DFT results

compound & system & method & remark & result \\
\hline
Ca-doped SrTiO$_{3}$ perovskite (7 Ca replacing Sr per 8 f.u.) & one quasi-random cell, stress-free, space group Pm, pseudocubic axes a ≤ b ≤ c & r²SCAN+rVV10 & not checked against measurements; functionals disagree on how polar it is; omits the quantum motion that keeps real SrTiO3 non-polar; includes local shifts around the defects & mean polar displacement of Ti along a 0.000 Å; mean polar displacement of Ti along b 0.019 Å; mean polar displacement of Ti along c 0.029 Å \\
(Al, F) co-doped rutile TiO$_{2}$ with 1 Al replacing Ti and 1 F replacing O in 8 formula units & lowest arrangement found, (001) film at -2% biaxial strain, space group Cm, the ideal rutile cell's axes a ≤ b & DFT-PBEsol & not checked against measurements; undoped rutile TiO2 comes out much too soft; includes local shifts around the defects & mean polar displacement of Ti along a 0.010 Å; mean polar displacement of Ti along b 0.010 Å; mean polar displacement of Ti along c 0.054 Å; ionic polarization from formal charges 9.3 μC/cm² \\
(La, F) co-doped rutile TiO$_{2}$ with 2 La replacing Ti and 2 F replacing O in 8 formula units & lowest arrangement found, stress-free, space group P1, the ideal rutile cell's axes a ≤ b & DFT (LDA) & not checked against measurements; the rutile cell is partly reconstructed; undoped rutile TiO2 comes out much too soft; includes local shifts around the defects & mean polar displacement of Ti along a 0.004 Å; mean polar displacement of Ti along b 0.031 Å; mean polar displacement of Ti along c 0.018 Å; ionic polarization from formal charges 6.4 μC/cm² \\
perovskite SrTiO3 with 1 Ce for Ti in 8 formula units & stress-free, space group R3, pseudocubic axes a ≤ b ≤ c & DFT-PBEsol & not checked against measurements; omits the quantum motion that keeps real SrTiO3 non-polar; includes local shifts around the defects & mean polar displacement of Ti along a 0.106 Å; mean polar displacement of Ti along b 0.106 Å; mean polar displacement of Ti along c 0.106 Å \\
rutile TiO2 with 1 Al for Ti and 1 Ta for Ti in 8 formula units & lowest arrangement found, (001) film at -2% biaxial strain, space group Cm, the ideal rutile cell's axes a ≤ b & DFT-PBEsol & not checked against measurements; undoped rutile TiO2 comes out much too soft; includes local shifts around the defects & mean polar displacement of Ti along a 0.017 Å; mean polar displacement of Ti along b 0.017 Å; mean polar displacement of Ti along c 0.036 Å \\
gallium- and tungsten-doped TiO$_{2}$ anatase (2 Ga and 1 W in place of titanium in 8 formula units) & lowest arrangement found, stress-free, space group Cm, the ideal anatase cell's axes a ≤ b & r²SCAN+rVV10 & not checked against measurements; includes local shifts around the defects & mean polar displacement of Ti along a 0.000 Å; mean polar displacement of Ti along b 0.010 Å; mean polar displacement of Ti along c 0.026 Å; ionic polarization from formal charges 2.1 μC/cm² \\
perovskite CaTiO3 with 2 La for Ca and 2 Sc for Ti in 8 formula units & one quasi-random cell, stress-free, space group P1, pseudocubic axes a ≤ b ≤ c & DFT-PBEsol & not checked against measurements; the perovskite cell's tilts and polarity may come from its cation order; functionals disagree on how polar it is; includes local shifts around the defects & mean polar displacement of Ti along a 0.041 Å; mean polar displacement of Ti along b 0.001 Å; mean polar displacement of Ti along c 0.046 Å \\
rutile TiO$_{2}$ with 1 Ti replaced by Al and 1 interstitial hydrogen in a supercell of 8 formula units & lowest arrangement found, (001) film at +2% biaxial strain, space group P1, the ideal rutile cell's axes a ≤ b & DFT (LDA) & not checked against measurements; undoped rutile TiO2 comes out much too soft; includes local shifts around the defects & mean polar displacement of Ti along a 0.051 Å; mean polar displacement of Ti along b 0.004 Å; mean polar displacement of Ti along c 0.050 Å; ionic polarization from formal charges 12.1 μC/cm² \\
rutile TiO2 & (100) film strained 50% of the way to the lattice of WO2, space group C2, the ideal rutile cell's axes & DFT-PBEsol & not checked against measurements; undoped rutile TiO2 comes out much too soft & mean polar displacement of Ti along a 0.000 Å; mean polar displacement of Ti along b 0.000 Å; mean polar displacement of Ti along c 0.000 Å; ionic polarization from formal charges 0.1 μC/cm² \\
anatase TiO$_{2}$ supercell of 16 formula units with 1 Al substituting for Ti and 1 Cl for O & lowest arrangement found, stress-free, space group P1, the ideal anatase cell's axes a ≤ b & DFT (LDA) & not checked against measurements; includes local shifts around the defects & mean polar displacement of Ti along a 0.027 Å; mean polar displacement of Ti along b 0.011 Å; mean polar displacement of Ti along c 0.023 Å \\
rutile TiO2 with 1 N for O and 1 F for O in 8 formula units & lowest arrangement found, stress-free, space group Cm, the ideal rutile cell's axes a ≤ b & DFT (LDA) & not checked against measurements; undoped rutile TiO2 comes out much too soft; includes local shifts around the defects & mean polar displacement of Ti along a 0.009 Å; mean polar displacement of Ti along b 0.009 Å; mean polar displacement of Ti along c 0.022 Å; ionic polarization from formal charges 5.4 μC/cm² \\
perovskite SrTiO$_{3}$:La,Al (1 La_Sr + 1 Al_Ti per 4 f.u.) & lowest arrangement found, (001) film clamped to the lattice of SrVO3, space group P2, pseudocubic axes a ≤ b & r²SCAN+rVV10 & not checked against measurements; for one orientation of the dopants; omits the quantum motion that keeps real SrTiO3 non-polar; includes local shifts around the defects & mean polar displacement of Ti along a 0.000 Å; mean polar displacement of Ti along b 0.000 Å; mean polar displacement of Ti along c 0.008 Å; ionic polarization from formal charges 0.2 μC/cm² \\